DFT results

Calculations on Sc6In2N (Fm-3m) with GGA-PBEsol yield a magnetic moment of 0.00 μB per atom.
Calculations on Zr2Ni3Si (P63/mmc) with GGA-PBEsol yield a magnetic moment of 0.00 μB per atom.
Calculations on LaBi3Te6 (P21/m) with HSE yield a magnetic moment of 0.00 μB per atom.
With HSE06+D3, we obtain for CuAlP2S6 (R3) a magnetic moment of 0.00 μB per atom.
Calculations on Zn3TeS2 (Imm2) with HSE yield a magnetic moment of 0.00 μB per atom.
Calculations on Zn4TeSe2S (I-42m) with HSE06+D3 yield a magnetic moment of 0.00 μB per atom.
With r²SCAN, we obtain for Rh4Ge (Cmmm) (remark: the magnetic order is undecided) a magnetic moment of 0.43 μB per atom.
With r²SCAN+rVV10, we obtain for Sc2NiSi (Amm2) a magnetic moment of 0.00 μB per atom.
Calculations on Ba8Bi5S (I-4) with r²SCAN yield a magnetic moment of 0.00 μB per atom.
With r²SCAN, we obtain for Ta2Cu (I4/mcm) a magnetic moment of 0.00 μB per atom.
Calculations on Li2TeS3 (P21/c) with r²SCAN yield a magnetic moment of 0.00 μB per atom.
Calculations on Al2SnTe (P-4m2) with r²SCAN+rVV10 yield a magnetic moment of 0.00 μB per atom.
With r²SCAN+rVV10, we obtain for HgCd4Se5 (R3m) a magnetic moment of 0.00 μB per atom.
Calculations on CuCd2BSe4 (I-4) with r²SCAN+rVV10 yield a magnetic moment of 0.00 μB per atom.
With r²SCAN, we obtain for TcCo2Al4 (R-3m) a magnetic moment of 0.00 μB per atom.
With r²SCAN, we obtain for Ca2Rh2As (Fdd2) a magnetic moment of 0.00 μB per atom.
With r²SCAN, we obtain for FePt2Cu (P4/mmm) a magnetic moment of 0.00 μB per atom.
With r²SCAN, we obtain for FeBi2 (I4/mcm) a magnetic moment of 0.00 μB per atom.
With HSEsol, we obtain for chalcopyrite AgGaSe2 (I-42d) a magnetic moment of 0.00 μB per atom.
Calculations on CrHf4N5 (R-3m) with r²SCAN yield a magnetic moment of 0.24 μB per atom.
With r²SCAN, we obtain for Ca16RhSi7O32 (P1) (remark: the magnetic order is undecided) a magnetic moment of 0.02 μB per atom.
With HSE, we obtain for Si53Sb (F-43m) a magnetic moment of 0.00 μB per atom.
With r²SCAN, we obtain for Ti3C2 (P-3m1) a magnetic moment of 0.00 μB per atom.
With r²SCAN, we obtain for SnGe2O6 (C2) a magnetic moment of 0.00 μB per atom.